We ran r2SCAN meta-GGA on V2CS (R-3m) and found that its resistivity times mean free path along worst axis is 61.8 ×10⁻¹⁶ Ω m².